Nb2CAs MAX phase, geometry optimized at the r²SCAN level
functional: r2SCAN + SOC + Boltzmann transport with a constant mean free path
remark: the same calculation in r2SCAN missed its lab check
apparent carrier density from the size of the mean Hall coefficient at 295 K: 6.82 ×10²² cm⁻³
Hall mobility at 295 K per nm of mean free path: 0.714 cm²/(V s)

splitting of Al(CH3)3Br* into co-products Al(CH3)2Br* and CH3* on the (321) face of molybdenum
functional: rev-vdW-DF2
remark: this method missed its lab check; the saddle is mainly another motion than the bond's breaking
activation barrier from the adsorbed reactant: 0.19 eV